Q: What does r²SCAN give for ZrTa2Nb3 (P4/mmm, No. 123)?
A: The compression modulus is 155 GPa.

Task: estimate the r2SCAN+rVV10 result for the 237Np Mössbauer resonance in Hg2NpO4 (P-1, No. 2).
Answer: Np Mössbauer shift δ (w.r.t. NpAl2) -53 mm/s

Task: estimate the HSE06 result for KAgO (I4/mmm, No. 139).
Answer: computed bandgap energy 2.94 eV

Q: What does r²SCAN give for NaEuCoH6 (F-43m, No. 216)?
A: The mean Bader atomic volume of sodium is 8.8 Å^3, the mean Bader atomic volume of europium is 18.9 Å^3, the mean Bader atomic volume of cobalt is 10.9 Å^3 and the mean Bader atomic volume of hydrogen is 8.5 Å^3.